Calculated properties

formula; method; remark; total activation energy for diffusion along [11̄00] [eV]; total activation energy for diffusion along [112̄6̄] [eV]; activation energy in the easiest direction minus the bulk value [eV]; minimum Qgb plus segregation energy, relative to lattice diffusion [eV]
S diffusion along the (11-21)[1-100] symmetric tilt grain boundary in hcp Ru; DFT (r2SCAN); this method missed its lab check; 2.91; 3.05; -0.09; -1.49